DFT results

Compound, System, Theory, Remark, "Transition-state destabilization relative to the clean surface, both energies referenced to the gas (positive = less stable) [eV]"
reaction Ru(acac)3* → Ru(acac)2* + acac* on Ru(0001) precovered with 0.6 acac per nm², "1.59 nm² cell, acac: acetylacetonate", r2SCAN+rVV10//rev-vdW-DF2, "the same calculation in rev-vdW-DF2 missed its lab check on clean surfaces' barriers; the barrier may be too high, as the path starts above the reactants' lowest state; DFT didn't follow the whole path; the clean surface's value is doubtful", 0.89
surface step MoF6* + Si* → MoF5* + SiF* on an Mo(110) slab carrying 10.7 preadsorbed Si atoms per nm², 1.12 nm² cell, RPBE//rev-vdW-DF2, "the surface itself rearranges; only an estimate, as no saddle converged; the clean surface's value is doubtful; further bonds break past the saddle", 0.69